F-bearing amorphous Al2O3, rearranged, one impact of a neutral 25 eV Ar atom, polar angle 0°, aim offset 0.1 Å from the middle of the largest open gap between the top atoms, incoming line 0.39 Å from Al (1.4 Å below top) and 1.55 Å from O (0.9 Å below top), 0 K substrate by r2SCAN molecular dynamics (remark: not checked against measurements; one trajectory, not a mean; a learned potential made the glass) => final translational energy E_f of scattered Ar 2.03 eV, scattered Ar energy normalized to its incident energy 8.1 %, outgoing angle of the reflected argon atom with respect to the surface normal 40 °, angle between the incident and final velocities of the scattered Ar 140 °